Computed values

Calculations on a Zn atom (bonded to 4 O; 3.37 Å from the defect) at interstitial H (charge +1; as a hydroxyl; nearest metals In at 2.5 Å, In at 2.6 Å, In at 2.7 Å, Zn at 2.9 Å and Ga at 3.2 Å) in low-density non-crystalline InGaZnO₄ (mass density 4.75 g/cm³) with LAK on r²SCAN geometries (remark: such values missed their lab check; a learned potential made the glass) yield a quadrupole coupling C_Q of ⁶⁷Zn of 27.6 MHz.
Calculations on a Zn atom (bonded to 4 O; 3.40 Å from the defect) at an O vacancy holding one H (charge +1; as H on metal; the missing O was bonded to 1 Ga and 3 Zn; nearest metals Ga at 1.7 Å, Zn at 1.9 Å, Zn at 2.5 Å, Zn at 2.6 Å and Zn at 3.2 Å) in amorphous In-Ga-Zn-O (In:Ga:Zn = 1:1:4) with LAK on r²SCAN geometries (remark: such values missed their lab check; a learned potential made the glass; includes a lasting rearrangement of the glass) yield a quadrupole coupling C_Q of ⁶⁷Zn of 18.8 MHz.